Calculated properties

Mo2N(001)/ZnAl2Te4(100) interface by r2SCAN+rVV10 (remark: this method failed a lab check: work of separation) -> ideal work of separation 1.35 J/m2
CuGaS2(103)/CuInS2(103) interface by r2SCAN+rVV10 -> ideal work of separation 1.76 J/m2, minimum distance across the interface d_min 2.30 Å, interface dipole (ID) -0.205 eV
YPt2(111)/HfIr3(111) interface by r2SCAN+rVV10 -> ideal work of separation 4.25 J/m2, minimum distance across the interface d_min 2.60 Å, work function of the film minus that of the substrate -1.20 eV
Cu(111)/cubic GeTe(100) interface by r2SCAN+rVV10 (remark: this method failed a lab check: work of separation) -> ideal work of separation 1.59 J/m2